DFT results

formula & space group & system & method & remark & result \\
\hline
D022-ordered Ni3Cr & - & (100) surface, d_slab = 5.2 Å & PBEsol & not the ground state & surface energy 2.89 J m⁻² \\
Al2InN3 & Cmc2_1 & (110) surface, d_slab = 4.9 Å & PBE & - & EA 4.04 eV \\
VNb4S8 & P6_3/mmc & neutral interstitial S, 26-atom simulation cell, with respect to the elemental phases & PBEsol & - & E_f 2.45 eV \\
MgSiN2 & R-3m & (11-20) surface, 4.2 Å film & r2SCAN & - & EA 3.24 eV \\
NaTl-type InNa & - & (001) surface, d_slab = 7.4 Å & PBE & - & workfunction 3.07 eV \\
InAlN2 & P-4m2 & - & PBE & - & modulus of rigidity (Hill average) 78.62 GPa; Hill Young's modulus EH 201.8 GPa; Γ-point frequency of the computational cell's topmost phonon branch 632.9 1/cm; energy of mixing ΔE_mix (reference states: InN and AlN, both in space group F-43m) 63.12 meV atom⁻¹; Poisson's ratio (Hill) 0.283; longitudinal wave speed cL in a polycrystal 6.953 km s⁻¹ \\
ZrHfYLi & P3m1 & neutral Li-on-Zr antisite, 36-atom simulation cell & r2SCAN & - & mean density of states in a window of roughly ±0.4 eV centred on EF 1.002 states/eV per atom \\
Sr5SbP2O12 & P2/m & - & SevenNet-0 (machine-learned potential) & - & Γ-point frequency of the computational cell's topmost phonon branch 781.2 1/cm \\
SnGe2S3 & P3m1 & (11-20) surface, d_slab = 5.8 Å & LDA & - & calculated lowest direct band-gap energy E_dir 0.734 eV \\
Hf2ZrTiS8 & P2/m & sheet, 3 layers & PBE+D3(BJ) & - & VBM depth below vacuum 6.17 eV \\
Al3N2P & P3m1 & C incorporated on the N sublattice (site 4 of 4), x_C = 25% & BLYP & - & mean density of states in a window of roughly ±0.4 eV centred on EF 0.133 states/eV per atom \\
NiPdSi2 & Pmn2_1 & (100) surface, d_slab = 3.4 Å & PET-OMat-S (machine-learned potential) & - & surface energy 1.24 J m⁻² \\